LiTiFePt (110) surface (F-43m, No. 216), thickness t = 8.3 Å by r2SCAN+rVV10 (remark: doubtful) -> work function 3.71 eV